Computed values

NbBr* dissociation to Nb* and Br* on the Si-terminated NbSi2(10-12) surface
functional: rev-vdW-DF2
niobium-bromine distance in the activated complex (bond being broken): 3.50 angstrom
magnitude of the imaginary vibrational wavenumber at the saddle point, slab kept rigid: 78 1/cm
q_ads(TS), net Bader charge: 0.16 e
ZPE correction to E_a,fwd: -0.01 eV